Simulation summary

Compound	Symmetry	System	Theory	Result
BaAuSn3	I4mm	-	HISS	DOS near EF (about ±0.4 eV) 0.213 states/eV per atom
TaVCu6Zn4	I4/mmm	-	DFT-r2SCAN	DOS near EF (about ±0.4 eV) 0.473 states/eV per atom
Sr2Ni2InSn5	Amm2	-	DFT-HSE06	DOS near EF (about ±0.4 eV) 0.300 states/eV per atom
BaCaMo4O8	Amm2	-	DFT-PBEsol	DOS near EF (about ±0.4 eV) 0.311 states/eV per atom
Ta3Ge2Sn	P3m1	-	HLE17	DOS near EF (about ±0.4 eV) 0.711 states/eV per atom
Ge7Si5C2	R3m	-	r2SCAN+SOC	DOS near EF (about ±0.4 eV) 0.073 states/eV per atom
SnSi3	P3m1	on the lattice of GeSi3	DFT (LDA)	DOS near EF (about ±0.4 eV) 0.124 states/eV per atom
Ge11C	P3m1	-	HSEsol	DOS near EF (about ±0.4 eV) 0.056 states/eV per atom
LuCu2O4	I41/a	-	HISS	DOS near EF (about ±0.4 eV) 0.121 states/eV per atom; spin polarization around the Fermi energy 100 %; highest spin moment of any atom 0.525 μ_B
Ba2Ni2Pt	P-3m1	-	rMS-RPBEl	DOS near EF (about ±0.4 eV) 0.816 states/eV per atom; alloy formation enthalpy from the P-3m1 parent compounds Ba2Ni3 and Ba2Pt3 -81.16 meV atom⁻¹
CaCu2Si2N	Fmmm	-	DFT (LDA)	DOS near EF (about ±0.4 eV) 0.279 states/eV per atom
Au4In2Sn3BiSb2	I-42m	-	DFT-r2SCAN	DOS near EF (about ±0.4 eV) 0.408 states/eV per atom
Ti2MoAlC2	P63mc	-	rev-vdW-DF2	DOS near EF (about ±0.4 eV) 0.358 states/eV per atom
AlB2-type manganese diboride	-	+3.38% shear strain between [0001] and [11-20]	HISS	DOS near EF (about ±0.4 eV) 0.087 states/eV per atom; maximum phonon frequency at Γ (simulation cell) 957.9 cm⁻¹; strain energy per atom 3.118 meV atom⁻¹; shear component of the stress tensor 3.524 GPa
BaCd2CuO4	Amm2	-	DFT-PBEsol	DOS near EF (about ±0.4 eV) 0.265 states/eV per atom; maximum phonon frequency at Γ (simulation cell) 590.9 cm⁻¹
NbPt3S8	P-3m1	-	r2SCAN+SOC	DOS near EF (about ±0.4 eV) 0.307 states/eV per atom